Simulation summary

crystal  symmetry  case  theory  result
Y3AgSiS7  P63  temp. 300 K  DFT-r2SCAN  median speed of the phonons responsible for heat conduction along the hardest heat-flow direction 1.9 km s⁻¹; median phonon lifetime (heat-carrying modes, minimum-κ direction) 7.8 ps
Cr2SiO4  Fddd  temp. 600 K  r2SCAN+U  median v_g of heat-carrying phonons along the κ_max direction 3.2 km s⁻¹; median lifetime of heat-carrying phonons along the direction of highest thermal conductivity 3.9 ps
InSbSe  Cm  temp. 600 K  r2SCAN+rVV10  median speed of the phonons responsible for heat conduction along the hardest heat-flow direction 1.1 km s⁻¹; median phonon lifetime (heat-carrying modes, minimum-κ direction) 19 ps
alpha-LiAlO2  R-3m  temp. 600 K  DFT-r2SCAN  median speed of the phonons responsible for heat conduction along the hardest heat-flow direction 3.9 km s⁻¹; median phonon lifetime (heat-carrying modes, minimum-κ direction) 1.7 ps
Cu2HfTe2Se  C2/m  temp. 300 K  DFT-r2SCAN  median speed of the phonons responsible for heat conduction along the hardest heat-flow direction 1.2 km s⁻¹; median phonon lifetime (heat-carrying modes, minimum-κ direction) 43 ps
SrGa2S4  Cccm  temp. 300 K  DFT-r2SCAN  median speed of the phonons responsible for heat conduction along the hardest heat-flow direction 1.8 km s⁻¹; median phonon lifetime (heat-carrying modes, minimum-κ direction) 16 ps
ZrRuI6  P31m  temp. 300 K  r2SCAN+rVV10  median v_g of heat-carrying phonons along the κ_max direction 1.6 km s⁻¹; median lifetime of heat-carrying phonons along the direction of highest thermal conductivity 12 ps
CaBiO2Cl  P21/m  at 300 K  DFT-r2SCAN  median speed of the phonons responsible for heat conduction along the hardest heat-flow direction 1.4 km s⁻¹; median phonon lifetime (heat-carrying modes, minimum-κ direction) 26 ps
MnPt3Se8  R-3m  temp. 300 K  r2SCAN+rVV10  median v_g of heat-carrying phonons along the κ_max direction 1.9 km s⁻¹; median lifetime of heat-carrying phonons along the direction of highest thermal conductivity 47 ps
Ni2P2Se3S3  P1  temp. 300 K  r2SCAN+rVV10  median v_g of heat-carrying phonons along the κ_max direction 2.9 km s⁻¹; median lifetime of heat-carrying phonons along the direction of highest thermal conductivity 21 ps
V8N  P42/mnm  at 300 K  DFT-r2SCAN  median speed of the phonons responsible for heat conduction along the hardest heat-flow direction 2.2 km s⁻¹; median phonon lifetime (heat-carrying modes, minimum-κ direction) 22 ps
IrSF  R3m  temp. 300 K  r2SCAN+rVV10  median speed of the phonons responsible for heat conduction along the hardest heat-flow direction 0.96 km s⁻¹; median phonon lifetime (heat-carrying modes, minimum-κ direction) 56 ps
AgMg(CO3)2  P-1  temp. 300 K  DFT-r2SCAN  median v_g of heat-carrying phonons along the κ_max direction 2.3 km s⁻¹; median lifetime of heat-carrying phonons along the direction of highest thermal conductivity 6.3 ps
Ba2N2F  C2/c  temp. 300 K  DFT-r2SCAN  median speed of the phonons responsible for heat conduction along the hardest heat-flow direction 1.1 km s⁻¹; median phonon lifetime (heat-carrying modes, minimum-κ direction) 8.4 ps
Ga4B6O15  R3  at 300 K  DFT-r2SCAN  median speed of the phonons responsible for heat conduction along the hardest heat-flow direction 2.7 km s⁻¹; median phonon lifetime (heat-carrying modes, minimum-κ direction) 15 ps
BaYAgS3  Cmcm  temp. 300 K  DFT-r2SCAN  median v_g of heat-carrying phonons along the κ_max direction 2.0 km s⁻¹; median lifetime of heat-carrying phonons along the direction of highest thermal conductivity 6.1 ps